transition-state theory on r2SCAN+rVV10 gives the reaction C4H10O3P* + H2O → BuPO3H2 + OH* at a full inhibitor layer of butylphosphonic acid (bound by BuPO3H2 + OH* → PC4H10O3* + H2O; 3.4 per nm²) on a-SiO2 (4.1 OH/nm²) (1.45 nm² cell, gas at 10 Pa) (remark: this method missed its lab check on layers' densities and losses; one patch of a glass that a learned potential made; the loss may only thin the layer; the saddle covers only part of the step; the slab has a lower form; the top comes before the co-reactant splits) a log10 of the net rate per site in s⁻¹, ignoring competing reactions (150 °C) of -5.6, a log10 of the net rate per site in s⁻¹, ignoring competing reactions (250 °C) of -4.3, a log10 of the net rate per site in s⁻¹, ignoring competing reactions (350 °C) of -3.5 and a log10 of the net rate per site in s⁻¹, ignoring competing reactions (450 °C) of -2.8.